DFT results

* amorphous InGaZnO4 (cooled at 3 K/ps), O atom (neighbours Ga at 1.82 Å (which has 4 O), Ga at 1.85 Å (3 O), Zn at 2.03 Å (5 O); 3.08 Å from the defect) at an O vacancy (charge +1; the missing O was bonded to 1 In, 1 Ga and 1 Zn; nearest metals Ga at 1.9 Å, In at 2.1 Å, Zn at 2.2 Å, Ga at 3.6 Å and Ga at 3.7 Å): LAK on r2SCAN geometries (remark: not checked against measurements; a learned potential made the glass; this form is never the stable one in HSE06) isotropic ¹⁷O hyperfine coupling -48.8 MHz, principal ¹⁷O hyperfine value (smallest in size) -39.1 MHz, principal ¹⁷O hyperfine value (middle in size) -39.3 MHz, principal ¹⁷O hyperfine value (largest in size) -68.1 MHz
* (101) face of alpha-cristobalite SiO2 carrying 4.9 hydroxyls per square nanometre as single silanols, C atom (bonded to H, O and 2 C; one of 3 alike) of intact adsorbed Al(OiPr)3, at a coverage of 0.61/nm²: PBEsol ΔSCF on r2SCAN+rVV10 geometries (remark: its lab check passed, but had no case like this) core-level C 1s binding energy (from the vacuum level of the adsorbate-free surface, calibrated to one measured line) 291.57 eV
* gas-phase protolysis Cu(Me-amd) + HI → CuI + HMe-amd, HMe-amd: N,N'-dimethylacetamidine, Me-amd: N,N'-dimethylacetamidinate: ωB97X-D3(BJ) Cu-I distance (new bond in the first product) 2.37 Å, Cu-I Mayer bond order (new bond in the first product) 1.04, Hirshfeld charge on the Cu in the first product 0.36 e, H-N distance (new bond in the second product) 1.00 Å, H-N Mayer bond order (new bond in the second product) 0.97
* monoclinic O2Zr [No. 14], substitutional Au on the Zr site: r2SCAN with HSE06 band edges (remark: spin-orbit coupling matters here, and is left out; less sure for a partly filled d or f shell; a charge may not be stable; the host's gap may be too narrow) transition level above valence band (-1/-2) 3.31 eV, transition level below conduction band (-1/-2) 1.90 eV, transition level above valence band (-2/-3) 3.37 eV, transition level below conduction band (-2/-3) 1.84 eV
* bare Cu(111) surface, C atom (bonded to H and 2 C; one of 2 alike) of intact adsorbed thiophene, at a coverage of 1.14/nm²: r2SCAN+rVV10 bond length C-H 1.08 Å, shortest bond length C-C 1.37 Å, longest bond length C-C 1.42 Å, height above the adsorbate-free surface's top heavy atom 2.7 Å
* attack by H2O2, with retention of its O–O bond, that ruptures the Zr–O bond of a ZrF3-OZr(OH)3 cluster representing ZrO2 in aqueous medium, alternative path (not the lowest found) with the incoming ligand adding to the metal first, 3 extra explicit waters, 1 M etchant: r2SCAN-D4/SMD//B3LYP-D4 (remark: this method missed its lab check; the metal has fewer neighbors than in many solids, so may react far more easily than its film; the metal may hold too few waters; ωB97M-V's barriers on metals are below measured ones; forms with a further bridge, which can be much lower, were left out) Gibbs energy barrier at 25 °C (largest rise from the reactants or any minimum reached first) 50.4 kJ/mol
* zinc- and silicon-codoped wurtzite AlN, with 8.33% and 8.33% of cation sites occupied, respectively, (0001) growth plane, +3% biaxial strain, one quasi-random Al40Zn4Si4N48 simulation cell, free of domain walls: r2SCAN+rVV10 (remark: not checked against measurements) elastic constant C11 340 GPa, elastic constant C12 96 GPa, elastic constant C13 104 GPa, elastic constant C33 294 GPa, elastic constant C44 125 GPa
* clean Mo(110) surface versus an a-SiO2 surface with 4.1 OH groups per nm², initial uptake of tricarbonyl(trimethylenemethane)ruthenium after the inhibitor acetylacetone (enol) (100 Pa; a layer with a one-molecule gap in each cell wherever it stays), under 10 Pa of precursor: transition-state theory on r2SCAN+rVV10 (no better than guessing on published processes) (remark: this method missed its lab check on sticking probabilities; first steps on ideal surfaces, not a film's selectivity; one patch of a glass that a learned potential made; the limits are for a further step that takes 1 s or no time; the reference surface relaxed to a lower form; the slab has a lower form; this approach missed its lab check on selectivity; uptake on Mo(110) is rough) lower limit of log10 of the uptake rate on Mo(110) over that on SiO2 (250 °C) 2.4, lower limit of log10 of the uptake rate on Mo(110) over that on SiO2 (350 °C) 0.3, upper limit of log10 of the uptake rate on Mo(110) over that on SiO2 (250 °C) 3.9, upper limit of log10 of the uptake rate on Mo(110) over that on SiO2 (350 °C) 5.4